First-principles data

* CaSnSb2O8 in #65: HSE06 ⟨dNN⟩ (Sb site, 4-fold coordination) 1.975 angstrom
* InAl2SbAs2 in Cm: r2SCAN ⟨dNN⟩ (Sb site, 4-fold coordination) 2.690 angstrom
* Ga3Al2N4Sb in #8: r2SCAN ⟨dNN⟩ (Sb site, 4-fold coordination) 2.518 angstrom
* Cd2Si2P3Sb in C2: r2SCAN ⟨dNN⟩ (Sb site, 4-fold coordination) 2.656 angstrom
* InAl3N2Sb2 in #8: r2SCAN ⟨dNN⟩ (Sb site, 4-fold coordination) 2.934 angstrom
* GaAl2N2Sb in Cm: r2SCAN ⟨dNN⟩ (Sb site, 4-fold coordination) 2.694 angstrom
* arsenopyrite-type RuSbTe: r2SCAN ⟨dNN⟩ (Sb site, 4-fold coordination) 2.670 angstrom
* In3GaAlSb5 in Cm: r2SCAN ⟨dNN⟩ (Sb site, 4-fold coordination) 2.770 angstrom
* CaSbO2Cl in #11: r2SCAN ⟨dNN⟩ (Sb site, 4-fold coordination) 2.105 angstrom
* InSb3P2As2 in #8: PBEsol ⟨dNN⟩ (Sb site, 4-fold coordination) 2.757 angstrom
* AuSbS2 in #6: HSE06+D3 ⟨dNN⟩ (Sb site, 4-fold coordination) 2.431 angstrom
* Mg2Si2P3Sb in #5: r2SCAN ⟨dNN⟩ (Sb site, 4-fold coordination) 2.659 angstrom